{"compound": "Al", "space_group": "No. 225", "system": "solute Mo atoms", "method": "PBEsol on r²SCAN geometries", "remark": "the same calculation in r2SCAN missed its lab check on differences between solutes", "equilibrium activation energy of diffusion by vacancies, from its most stable site [eV]": 2.96}
{"compound": "Zr", "space_group": "No. 194", "system": "solute In atoms", "method": "r²SCAN", "remark": "this method missed its lab check on differences between solutes", "equilibrium activation energy of diffusion by vacancies, from its most stable site [eV]": 3.08}